With r²SCAN, we obtain for Ag [Fm-3m] (in shear on (111) along [11-2], other stresses relaxed) a length of the most stretched Ag–Ag bond at 14% shear strain of 3.086 angstrom, a length of the most stretched Ag–Ag bond at 17.5% shear strain of 3.136 angstrom and a length of the most stretched Ag–Ag bond at 21% shear strain of 3.187 angstrom.